First-principles data

- CoCl₂, two-dimensional crystal: RPBE highest spin magnetic moment among all atomic sites 2.551 μB